SrCa2F6 (P-31m) ((0001) biaxial strain, ε = -0.8%) was studied in HISS, where its average volume per atom equals 16.9 Å³ per atom.
Within r²SCAN+D3(BJ), GaTaO4 (F-43m) (remark: without LO-TO splitting) is found to have a highest-frequency Γ mode without LO–TO splitting of 1063 cm-1.
NbRu2In (Fm-3m) was studied in rSCAN, where its computed energy gap equals 0.00 eV.
Within WC, ordered Ba0.5Ca0.5S (R-3m) ((0001) biaxial strain, ε = -0.8%) is found to have an elastic strain energy of 0.972 meV per atom and a mean in-plane normal stress in the tension-positive convention of -0.730 GPa.
Within rev-vdW-DF2, K2Cd2STe2 (C2/m) is found to have a computed energy gap of 1.42 eV.
ordered Cs0.5K0.5Na0.5Li0.5Te (Pmm2) was studied in r²SCAN+D3(BJ), where its average volume per atom equals 35.0 Å³ per atom.
ordered HfS1.5Te0.5 (Pm) was studied in HSE06+D3(BJ), where its computed energy gap equals 0.30 eV.
Within r²SCAN+SOC, InGa5N5Sb (P3m1) is found to have a formation enthalpy of -0.31 eV per atom.